When Rh₄Ti₂SiGe (Cmmm) (+0.75% biaxial strain in the (001) plane) is calculated with PBEsol, the calculated band gap is 0.0 eV.